Task: estimate the rev-vdW-DF2 result for the reaction 2 MoOCl4(g) + 8/7 (CH3)2NNH2(g) → Mo2N(s) + 6/7 CO2(g) + 8/7 HCN(g) + 2/7 CO(g) + 1/14 N2(g) + 8 HCl(g) (remark: this method missed its lab check, putting depositions too far uphill).
Answer: electronic reaction energy 3.70 eV, reaction free energy with each gas at 1 bar (200 °C) -1.96 eV, reaction free energy with each gas at 1 bar (300 °C) -2.95 eV and reaction free energy with each gas at 1 bar (400 °C) -3.94 eV

Q: What does ωB97M-V//ωB97X-D3(BJ) give for gaseous VEt3 (name: triethylvanadium) (remark: not checked against measurements)?
A: The adiabatic ionization energy (the cation is rearranged) is 6.35 eV.

Q: What does RPBE//rev-vdW-DF2 give for the elementary step O3* → O2* + O* on O-covered Ir(111) with 5.8 preadsorbed O atoms per nm² (surface cell area 1.03 nm²) (remark: any barrier to entering the layer is left out; no saddle was found on the path)?
A: The energy of the proposed path's top relative to the gas-phase reactant is -1.47 eV.

Q: What does hybrid DFT (HSE06) give for Al on Ge's site next to a vacancy of O in alpha-quartz GeO2 (P3121) (charge 0, spin 1/2, about C1 symmetry, nucleus: Ge with 4 O at 1.73 to 1.75 Å, 3.17 Å from the atom with the most spin)?
A: The quadrupole coupling eQVzz/h of ⁷³Ge is 10.1 MHz, the field-gradient asymmetry η is 0.53, the net spin on the atom (in its Voronoi cell) is 0.013 electrons, the net s spin on the atom (in its PAW sphere) is 0.007 electrons, the net p spin on the atom (in its PAW sphere) is 0.008 electrons and the net d spin on the atom (in its PAW sphere) is 0.001 electrons.